Simulation summary

With PBEsol, we obtain for Pd4Co2Si3 in Amm2 a heat of formation of -0.61 eV atom⁻¹.